First-principles data

At the transition-state theory on r2SCAN+rVV10 level, the reaction Si-O + HF → Si-F + H-O of one molecule with one Si-O bond in densified amorphous SiO2 (at one 1.65 Å bond picked for a low transition state, with the attacked Si bonded to 4 O, and the leaving O to 2 Si at an angle of 123° to the bond) (remark: not checked against measurements; the glass is a bond-switching model; no tunnelling or back reaction) shows a log10 of the frequency factor in s⁻¹ at 900 °C, zero-point term included of 12.8.
According to transition-state theory on r2SCAN+rVV10, the reaction Si-N + H2 → Si-H + H-N of one molecule with one Si-N bond in amorphous Si3N4 (at one 1.75 Å bond picked as typical, with the attacked Si bonded to 4 N, and the leaving N to 3 Si at angles of 113° and 123° to the bond) (remark: not checked against measurements; a learned potential made the glass; the attacked bond doesn't fully break; no tunnelling or back reaction) has a log10 of the frequency factor in s⁻¹ at 900 °C, zero-point term included of 12.8.
According to transition-state theory on r2SCAN+rVV10, the reaction Si-CH3 + H2O → Si-OH + CH4 of one molecule with one Si-CH3 bond in a-SiCN:H (39 at.% H, Si36N22C28H54) (single site chosen for a low-energy product: bond length 1.85 Å, Si under attack with 2 N and 2 C neighbors, departing C with 3 H and 1 Si neighbors and angles to the bond of 108°, 110° and 114°) (remark: not checked against measurements; the glass is a bond-switching model; no tunnelling or back reaction) has a log10 of the frequency factor in s⁻¹ at 25 °C, zero-point term included of 13.3, a log₁₀ of the elementary-step rate constant in s⁻¹ once the molecule has reached the bond, at 400 °C of -10.0, a common logarithm of the rate per bond in s⁻¹ at sorption equilibrium with 1 bar of gas at 400 °C of -13.7, a log10 of the frequency factor in s⁻¹ at 400 °C, zero-point term included of 12.2, a log₁₀ of the elementary-step rate constant in s⁻¹ once the molecule has reached the bond, at 900 °C of -0.9 and a common logarithm of the rate per bond in s⁻¹ at sorption equilibrium with 1 bar of gas at 900 °C of -5.6.
At the transition-state theory on r2SCAN+rVV10 level, the reaction Si-F + HBr → Si-Br + HF of one molecule with one Si-F bond in fluorosilicate glass (SiOF) with 7% F (modelled as Si36F8O68) (at one 1.57 Å bond picked as typical, with the attacked Si bonded to 1 F and 3 O, and the leaving F to 1 Si) (remark: not checked against measurements; the glass is a bond-switching model; no tunnelling or back reaction) shows a log10 of the frequency factor in s⁻¹ at 900 °C, zero-point term included of 11.6.
At the transition-state theory on r2SCAN+rVV10 level, the reaction Si-O + NH3 → Si-NH2 + H-O of one molecule with one Si-O bond in amorphous phase of Si4O5N2 (for one 1.65 Å Si–O bond selected for low transition-state energy, attacked Si coordinated by 2 O and 2 N, leaving O by 2 Si, Si–O–Si angle 91°) (remark: not checked against measurements; a learned potential made the glass; no tunnelling or back reaction) shows a log10 of the frequency factor in s⁻¹ at 25 °C, zero-point term included of 15.2, a log₁₀ of the elementary-step rate constant in s⁻¹ once the molecule has reached the bond, at 400 °C of 9.6, a common logarithm of the rate per bond in s⁻¹ at sorption equilibrium with 1 bar of gas at 400 °C of 2.7, a log10 of the frequency factor in s⁻¹ at 400 °C, zero-point term included of 14.0, a log₁₀ of the elementary-step rate constant in s⁻¹ once the molecule has reached the bond, at 900 °C of 11.2 and a common logarithm of the rate per bond in s⁻¹ at sorption equilibrium with 1 bar of gas at 900 °C of 3.6.
According to transition-state theory on r2SCAN+rVV10, the reaction Si-N + H2O → Si-OH + H-N of one molecule with one Si-N bond in amorphous SiOCN with 11 at.% H (Si40O40N18C10H14 model) (for one 1.73 Å Si–N bond chosen for a low-energy transition state, attacked Si bonded to 2 O, 1 N and 1 C, leaving N bonded to 3 Si at 107° and 135° to that bond) (remark: not checked against measurements; the glass is a bond-switching model; rough, as the saddle's unstable mode wasn't resolved; the attacked bond doesn't fully break; no tunnelling or back reaction) has a log10 of the frequency factor in s⁻¹ at 25 °C, zero-point term included of 11.0, a log₁₀ of the elementary-step rate constant in s⁻¹ once the molecule has reached the bond, at 400 °C of 4.0, a common logarithm of the rate per bond in s⁻¹ at sorption equilibrium with 1 bar of gas at 400 °C of 0.6, a log10 of the frequency factor in s⁻¹ at 400 °C, zero-point term included of 11.1, a log₁₀ of the elementary-step rate constant in s⁻¹ once the molecule has reached the bond, at 900 °C of 7.0 and a common logarithm of the rate per bond in s⁻¹ at sorption equilibrium with 1 bar of gas at 900 °C of 2.4.
According to transition-state theory on r2SCAN+rVV10, the reaction Si-Si + NH3 → Si-NH2 + H-Si of one molecule with one Si-Si bond in a-SiC:H (42 at.% H, Si40C44H60) (at one 2.39 Å bond picked for a low transition state, with the attacked Si bonded to 2 C and 2 Si, and the leaving Si to 1 H, 2 C and 1 Si at angles of 98°, 116° and 116° to the bond) (remark: not checked against measurements; the glass is a bond-switching model; no tunnelling or back reaction) has a log10 of the frequency factor in s⁻¹ at 900 °C, zero-point term included of 11.8.
At the transition-state theory on r2SCAN+rVV10 level, the reaction Si-CH3 + H2 → Si-H + CH4 of one molecule with one Si-CH3 bond in amorphous carbon-doped silicon oxide (SiCOH) with a methyl/Si molar ratio of unity (represented by Si22C22O33H66) (site selected as typical, Si–C distance 1.85 Å, first shell of 3 O and 1 C for the attacked Si, 3 H and 1 Si for the leaving C, Si–C–neighbor angles 110°, 111°, 112°) (remark: not checked against measurements; the glass is a bond-switching model; other bonds change too; no tunnelling or back reaction) shows a log10 of the frequency factor in s⁻¹ at 900 °C, zero-point term included of 10.4.
According to transition-state theory on r2SCAN+rVV10, the reaction Si-OH + NH3 → Si-NH2 + H2O of one molecule with one Si-OH bond in OH-containing amorphous SiO2 (OH/Si molar ratio 1/6, cell composition Si36O75H6) (local environment of one typical 1.61 Å bond: 4 O around the attacked Si, 1 H and 1 Si on the leaving O, whose remaining bond makes 123° with that bond) (remark: not checked against measurements; the glass is a bond-switching model; no tunnelling or back reaction) has a log10 of the frequency factor in s⁻¹ at 900 °C, zero-point term included of 12.3.
At the transition-state theory on r2SCAN+rVV10 level, the reaction Hf-O + H2O → Hf-OH + H-O of one molecule with one Hf-O bond in amorphous phase of Hf2Si2O5N2 (single typical site: bond length 2.11 Å, Hf under attack with 4 O and 2 N neighbors, departing O with 1 Si and 2 Hf neighbors at 97° and 100° to the bond) (remark: not checked against measurements; a learned potential made the glass; other bonds change too; includes the molecule's move from another atom, where it may react more easily; rough, as the saddle's unstable mode wasn't resolved; the attacked bond doesn't fully break; a higher saddle may lie on the way; no tunnelling or back reaction) shows a log10 of the frequency factor in s⁻¹ at 25 °C, zero-point term included of 13.0, a log10 of the frequency factor in s⁻¹ at 400 °C, zero-point term included of 12.8 and a log10 of the frequency factor in s⁻¹ at 900 °C, zero-point term included of 12.7.
At the transition-state theory on r2SCAN+rVV10 level, the reaction Si-C + H2O → Si-OH + H-C of one molecule with one Si-C bond in amorphous silicon oxycarbide with 9% C and no H (modelled as Si42C10O64) (at one 2.05 Å bond picked for a low transition state, with the attacked Si bonded to 2 O and 2 C, and the leaving C to 4 Si at angles of 100°, 101° and 113° to the bond) (remark: not checked against measurements; the glass is a bond-switching model; no tunnelling or back reaction) shows a log10 of the frequency factor in s⁻¹ at 25 °C, zero-point term included of 10.8, a log₁₀ of the elementary-step rate constant in s⁻¹ once the molecule has reached the bond, at 400 °C of 5.1, a common logarithm of the rate per bond in s⁻¹ at sorption equilibrium with 1 bar of gas at 400 °C of 1.5, a log10 of the frequency factor in s⁻¹ at 400 °C, zero-point term included of 10.6, a log₁₀ of the elementary-step rate constant in s⁻¹ once the molecule has reached the bond, at 900 °C of 7.3 and a common logarithm of the rate per bond in s⁻¹ at sorption equilibrium with 1 bar of gas at 900 °C of 2.8.
At the transition-state theory on r2SCAN+rVV10 level, the reaction Si-O + H2 → Si-H + H-O of one molecule with one Si-O bond in phosphosilicate glass (P/Si molar ratio 0.125, simulated as Si32P4O74) (scission of a representative 1.62 Å bond, with 4 O around the attacked silicon and 2 Si subtending 137° at the leaving oxygen) (remark: not checked against measurements; the glass is a bond-switching model; no tunnelling or back reaction) shows a log10 of the frequency factor in s⁻¹ at 900 °C, zero-point term included of 11.5.
According to transition-state theory on r2SCAN+rVV10, the reaction Si-O + HBr → Si-Br + H-O of one molecule with one Si-O bond in porous organosilicate glass (SiCOH) with two methyl groups to three Si (modelled as Si27C18O45H54) (at one 1.62 Å bond picked as typical, with the attacked Si bonded to 3 O and 1 C, and the leaving O to 2 Si at an angle of 141° to the bond) (remark: not checked against measurements; the glass is a bond-switching model; rough, as the saddle's unstable mode wasn't resolved; no tunnelling or back reaction) has a log10 of the frequency factor in s⁻¹ at 900 °C, zero-point term included of 11.2.
At the transition-state theory on r2SCAN+rVV10 level, the reaction B-O + H2O → B-OH + H-O of one molecule with one B-O bond in BPSG (Si28B6P4O75 model, Si:B:P = 14:3:2) (one representative bond, r = 1.38 Å, attacked atom B (neighbors O ×3), leaving atom O (neighbors B ×1, P ×1, bond angle 142°)) (remark: not checked against measurements; the glass is a bond-switching model; no tunnelling or back reaction) shows a log10 of the frequency factor in s⁻¹ at 900 °C, zero-point term included of 11.9.
According to transition-state theory on r2SCAN+rVV10, the reaction Si-O + H2O → Si-OH + H-O of one molecule with one Si-O bond in amorphous phase of Al2SiO5 (single site chosen for a low-energy product: bond length 1.61 Å, Si under attack bound to 4 O, departing O bound to 1 Si and 1 Al with a bond angle of 113°) (remark: not checked against measurements; a learned potential made the glass; other bonds change too; the highest of 2 saddles; includes the molecule's move from another atom, where it may react more easily; a higher saddle may lie on the way; no tunnelling or back reaction) has a log10 of the frequency factor in s⁻¹ at 25 °C, zero-point term included of 14.8, a log10 of the frequency factor in s⁻¹ at 400 °C, zero-point term included of 13.9 and a log10 of the frequency factor in s⁻¹ at 900 °C, zero-point term included of 13.7.
According to transition-state theory on r2SCAN+rVV10, the reaction Mg-O + H2O → Mg-OH + H-O of one molecule with one Mg-O bond in amorphous phase of MgAl2O4 (for cleavage of one typical Mg–O bond of length 2.08 Å, Mg center bound to 5 O, departing O bound to 1 Al and 3 Mg, angles at O of 89°, 109° and 128° to the bond) (remark: not checked against measurements; a learned potential made the glass; other bonds change too; includes the molecule's move from another atom, where it may react more easily; no tunnelling or back reaction) has a log10 of the frequency factor in s⁻¹ at 25 °C, zero-point term included of 14.6, a log10 of the frequency factor in s⁻¹ at 400 °C, zero-point term included of 13.7 and a log10 of the frequency factor in s⁻¹ at 900 °C, zero-point term included of 13.4.
At the transition-state theory on r2SCAN+rVV10 level, the reaction Si-O + H2 → Si-H + H-O of one molecule with one Si-O bond in Si30C10O55H30 model of organosilicate glass (SiCOH) with a methyl-to-silicon ratio of 1:3 (scission of a representative 1.61 Å bond, with 4 O around the attacked silicon and 2 Si subtending 132° at the leaving oxygen) (remark: not checked against measurements; the glass is a bond-switching model; no tunnelling or back reaction) shows a log10 of the frequency factor in s⁻¹ at 900 °C, zero-point term included of 9.5.
At the transition-state theory on r2SCAN+rVV10 level, the reaction Si-O + NH3 → Si-NH2 + H-O of one molecule with one Si-O bond in organosilicate glass (SiCOH) with CH2 as a quarter of its bridges (modelled as Si32C16O48H32) (at one 1.62 Å bond picked as typical, with the attacked Si bonded to 4 O, and the leaving O to 2 Si at an angle of 144° to the bond) (remark: not checked against measurements; the glass is a bond-switching model; no tunnelling or back reaction) shows a log10 of the frequency factor in s⁻¹ at 25 °C, zero-point term included of 11.9, a log₁₀ of the elementary-step rate constant in s⁻¹ once the molecule has reached the bond, at 400 °C of -4.1, a common logarithm of the rate per bond in s⁻¹ at sorption equilibrium with 1 bar of gas at 400 °C of -9.9, a log10 of the frequency factor in s⁻¹ at 400 °C, zero-point term included of 11.3, a log₁₀ of the elementary-step rate constant in s⁻¹ once the molecule has reached the bond, at 900 °C of 2.3 and a common logarithm of the rate per bond in s⁻¹ at sorption equilibrium with 1 bar of gas at 900 °C of -3.5.
According to transition-state theory on r2SCAN+rVV10, the reaction Si-Si + HF → Si-F + H-Si of one molecule with one Si-Si bond in Si-rich a-SiN:H with 13 at.% H (Si52N56H16 model) (at one 2.56 Å bond picked for a low transition state, with the attacked Si bonded to 1 H, 2 N and 1 Si, and the leaving Si to 1 N and 3 Si at angles of 89°, 118° and 126° to the bond) (remark: not checked against measurements; the glass is a bond-switching model; other bonds change too; the highest of 4 saddles; a higher saddle may lie on the way; no tunnelling or back reaction) has a log10 of the frequency factor in s⁻¹ at 900 °C, zero-point term included of 12.7.
According to transition-state theory on r2SCAN+rVV10, the reaction Si-N + H2O → Si-OH + H-N of one molecule with one Si-N bond in hydrogenated amorphous silicon carbonitride (SiCN:H) with 21% H (modelled as Si46N32C26H28) (at one 1.81 Å bond picked as typical, with the attacked Si bonded to 3 N and 1 C, and the leaving N to 3 Si at angles of 113° and 121° to the bond) (remark: not checked against measurements; the glass is a bond-switching model; other bonds change too; the highest of 2 saddles; rough, as the saddle's unstable mode wasn't resolved; no tunnelling or back reaction) has a log10 of the frequency factor in s⁻¹ at 25 °C, zero-point term included of 12.5, a log10 of the frequency factor in s⁻¹ at 400 °C, zero-point term included of 12.5 and a log10 of the frequency factor in s⁻¹ at 900 °C, zero-point term included of 12.6.
At the transition-state theory on r2SCAN+rVV10 level, the reaction Si-Si + H2O → Si-OH + H-Si of one molecule with one Si-Si bond in amorphous SiOₓ with x = 1.5 (modelled as Si44O66) (at one 2.33 Å bond picked as typical, with the attacked Si bonded to 3 O and 1 Si, and the leaving Si to 1 O and 3 Si at angles of 104°, 108° and 114° to the bond) (remark: not checked against measurements; the glass is a bond-switching model; other bonds change too; the highest of 2 saddles; no tunnelling or back reaction) shows a log10 of the frequency factor in s⁻¹ at 25 °C, zero-point term included of 14.5, a log₁₀ of the elementary-step rate constant in s⁻¹ once the molecule has reached the bond, at 400 °C of -4.8, a common logarithm of the rate per bond in s⁻¹ at sorption equilibrium with 1 bar of gas at 400 °C of -9.3, a log10 of the frequency factor in s⁻¹ at 400 °C, zero-point term included of 13.3, a log₁₀ of the elementary-step rate constant in s⁻¹ once the molecule has reached the bond, at 900 °C of 2.6 and a common logarithm of the rate per bond in s⁻¹ at sorption equilibrium with 1 bar of gas at 900 °C of -3.0.
According to transition-state theory on r2SCAN+rVV10, the reaction Ti-O + H2O → Ti-OH + H-O of one molecule with one Ti-O bond in amorphous SrTiO3 (at one 1.87 Å bond picked as typical, with the attacked Ti bonded to 4 O, and the leaving O to 2 Ti and 2 Sr at angles of 89°, 91° and 136° to the bond) (remark: not checked against measurements; a learned potential made the glass; other bonds change too; includes the molecule's move from another atom, where it may react more easily; rough, as the saddle's unstable mode wasn't resolved; leaves out any barrier to the bond's final parting; a higher saddle may lie on the way; no tunnelling or back reaction) has a log10 of the frequency factor in s⁻¹ at 25 °C, zero-point term included of 13.9, a log10 of the frequency factor in s⁻¹ at 400 °C, zero-point term included of 13.3 and a log10 of the frequency factor in s⁻¹ at 900 °C, zero-point term included of 13.2.
At the transition-state theory on r2SCAN+rVV10 level, the reaction Ge-O + H2 → Ge-H + H-O of one molecule with one Ge-O bond in amorphous phase of GeO2 (scission of a representative 1.74 Å bond, with 4 O around the attacked germanium and 2 Ge subtending 126° at the leaving oxygen) (remark: not checked against measurements; a learned potential made the glass; reducing the cations instead may be far more favourable; no tunnelling or back reaction) shows a log10 of the frequency factor in s⁻¹ at 900 °C, zero-point term included of 10.9.
According to transition-state theory on r2SCAN+rVV10, the reaction Si-N + NH3 → Si-NH2 + H-N of one molecule with one Si-N bond in amorphous phase of Si2N2O (scission of a representative 1.72 Å bond, with 4 N around the attacked silicon and 3 Si around the leaving nitrogen, whose other bonds lie 118° and 128° from it) (remark: not checked against measurements; a learned potential made the glass; the attacked bond doesn't fully break; no tunnelling or back reaction) has a log10 of the frequency factor in s⁻¹ at 900 °C, zero-point term included of 13.7.
At the transition-state theory on r2SCAN+rVV10 level, the reaction Si-H + HF → Si-F + H2 of one molecule with one Si-H bond in hydrogenated amorphous silicon nitride (SiN:H) with 20% H (modelled as Si44N62H26) (at one 1.49 Å bond picked for a low product, with the attacked Si bonded to 1 H and 3 N, and the leaving H to 1 Si) (remark: not checked against measurements; the glass is a bond-switching model; no tunnelling or back reaction) shows a log10 of the frequency factor in s⁻¹ at 25 °C, zero-point term included of 14.6, a log₁₀ of the elementary-step rate constant in s⁻¹ once the molecule has reached the bond, at 400 °C of 6.3, a common logarithm of the rate per bond in s⁻¹ at sorption equilibrium with 1 bar of gas at 400 °C of -0.3, a log10 of the frequency factor in s⁻¹ at 400 °C, zero-point term included of 13.9, a log₁₀ of the elementary-step rate constant in s⁻¹ once the molecule has reached the bond, at 900 °C of 9.3 and a common logarithm of the rate per bond in s⁻¹ at sorption equilibrium with 1 bar of gas at 900 °C of 2.4.
According to transition-state theory on r2SCAN+rVV10, the reaction Si-O + H2O → Si-OH + H-O of one molecule with one Si-O bond in amorphous ZrSiO4 (at one 1.62 Å bond picked for a low product, with the attacked Si bonded to 4 O, and the leaving O to 1 Si and 2 Zr at angles of 90° and 171° to the bond) (remark: not checked against measurements; a learned potential made the glass; other bonds change too; includes the molecule's move from another atom, where it may react more easily; the attacked bond doesn't fully break; a higher saddle may lie on the way; no tunnelling or back reaction) has a log10 of the frequency factor in s⁻¹ at 25 °C, zero-point term included of 13.6, a log10 of the frequency factor in s⁻¹ at 400 °C, zero-point term included of 13.3 and a log10 of the frequency factor in s⁻¹ at 900 °C, zero-point term included of 13.2.
According to transition-state theory on r2SCAN+rVV10, the reaction Mg-O + H2O → Mg-OH + H-O of one molecule with one Mg-O bond in amorphous MgSiO3 (at one 1.99 Å bond picked as typical, with the attacked Mg bonded to 5 O, and the leaving O to 1 Si and 2 Mg at angles of 121° and 145° to the bond) (remark: not checked against measurements; a learned potential made the glass; other bonds change too; includes the molecule's move from another atom, where it may react more easily; rough, as the saddle's unstable mode wasn't resolved; the attacked bond doesn't fully break; the product is barely a minimum; no tunnelling or back reaction) has a log10 of the frequency factor in s⁻¹ at 25 °C, zero-point term included of 13.2, a log10 of the frequency factor in s⁻¹ at 400 °C, zero-point term included of 13.1 and a log10 of the frequency factor in s⁻¹ at 900 °C, zero-point term included of 13.1.
At the transition-state theory on r2SCAN+rVV10 level, the reaction Si-H + H2 → Si-H + H2 of one molecule with one Si-H bond in a-Si:H with C_H = 10 at.% (simulation cell: H12Si108) (for a typical Si–H bond of 1.5 Å, d(Si–H) = 1.50 Å and d(Si–Si) = 2.38, 2.39, 2.41 Å at the attacked Si, departing H coordinated to 1 Si) (remark: not checked against measurements; a learned potential made the glass; other bonds change too; no tunnelling or back reaction) shows a log10 of the frequency factor in s⁻¹ at 25 °C, zero-point term included of 13.0, a log₁₀ of the elementary-step rate constant in s⁻¹ once the molecule has reached the bond, at 400 °C of -5.1, a log10 of the frequency factor in s⁻¹ at 400 °C, zero-point term included of 12.3, a log₁₀ of the elementary-step rate constant in s⁻¹ once the molecule has reached the bond, at 900 °C of 2.0 and a log10 of the frequency factor in s⁻¹ at 900 °C, zero-point term included of 12.0.